Simulation summary

TlTbSe2 in R-3m, (10-14) surface, ending in Se over TlTb, from the bulk band edges by HSE06 hybrid DFT (remark: 4f levels left out) -> electron affinity (EA) 2.54 eV
Ba₂Cu₃VS₆ in #15, (0 0 1)-oriented surface, Cu-terminated, with S beneath, from the bulk band edges by r2SCAN meta-GGA -> electron affinity (EA) 3.66 eV
Ba₂FeO₃F in #129, (1 0 0)-oriented surface, Ba₂FeO₃F-terminated, with Ba₂FeO₃F beneath, from the bulk band edges by HSE06 hybrid DFT -> electron affinity (EA) 0.69 eV
cubic dirubidium sulfide, (1 1 0)-oriented surface, terminated by a half layer of Rb₂S, with Rb₂S beneath, from the bulk band edges by HSE06 hybrid DFT -> electron affinity (EA) 1.02 eV
SrTm₂S₄ in #62, (1 0 0)-oriented surface, Sr-terminated, with S beneath, from the bulk band edges by HSE06 hybrid DFT (remark: 4f levels left out) -> electron affinity (EA) 2.46 eV
ordered GeSe₁.₅S₀.₅ in #8, (2 0 1̄)-oriented surface, Se-terminated, with Se and 2 Ge beneath, from the bulk band edges by r2SCAN+rVV10 -> electron affinity (EA) 4.64 eV
LaSi₂P₆ in #36, (1 3 0)-oriented surface, terminated by 3 P, with LaSiP₂, LaSiP, P, 3 P, P, LaP, P, LaSiP, Si₂P₂, SiP, P, SiP, P, SiP₃, SiP₃, P, SiP, P, SiP, Si₂P₂, LaSiP, P, LaP, P, 3 P, P, LaSiP, LaSiP₂, 3 P and P beneath, from the bulk band edges by HSE06 hybrid DFT -> electron affinity (EA) 3.56 eV
tetragonal Ru₂Ge₃, (0 0 1)-oriented surface, Ru-terminated, with 2 Ge beneath, from the bulk band edges by HSE06 hybrid DFT -> electron affinity (EA) 3.01 eV
LiSrBi in #62, (1 0 1)-oriented surface, Bi-terminated, with 2 Sr beneath, from the bulk band edges by r2SCAN+rVV10 -> electron affinity (EA) 2.19 eV
tetragonal TlS in I4/mcm, (100) surface, ending in S over 2 Tl, from the bulk band edges by r2SCAN+rVV10 -> electron affinity (EA) 4.96 eV
C2H10CdCl4N2 in P21/c, (001) surface, ending in HCl over H, from the bulk band edges by HSE06 hybrid DFT -> electron affinity (EA) 2.90 eV
AgInW₂O₈ (silver indium tungsten oxide) in #13, (0 1 0)-oriented surface, terminated by 4 O, with AgIn beneath, from the bulk band edges by r2SCAN meta-GGA -> electron affinity (EA) 3.88 eV
TbFe3(BO3)4 in R32, (11-23) surface, ending in O over 2 O, from the bulk band edges by r2SCAN+U (remark: 4f levels left out) -> electron affinity (EA) 4.32 eV
BaAs₂ in #7, (0 1 1)-oriented surface, As-terminated, with As beneath, from the bulk band edges by r2SCAN+rVV10 -> electron affinity (EA) 3.13 eV
BaNi₂S₄ in #11, (0 0 1)-oriented surface, terminated by a half layer of BaS, with S beneath, from the bulk band edges by HSE06 hybrid DFT -> electron affinity (EA) 3.20 eV
Hf7ZrO16 in P1, (001) surface, ending in 2 O over 2 O and HfZr, from the bulk band edges by HSE06 hybrid DFT -> electron affinity (EA) 2.84 eV